Formula; Case; Theory; Remark; Bader charge on C at the site of attack [e]; Bader charge of the double bond's other C [e]; Bader charge on the O atom of the molecule [e]; Bader charge on the transferred H atom [e]
hydrogenated amorphous carbon (a-C:H) with 36% H (modelled as C96H54); reaction C=C + H2O → C(OH)-CH of one molecule with one C=C bond, at one 1.33 Å bond picked as typical, with the attacked C bonded to 3 C, and the double bond's other C to 3 C at angles of 108° and 125° to the bond, in the product; r2SCAN+rVV10; the glass is a bond-switching model; 0.49; 0.00; -1.12; 0.04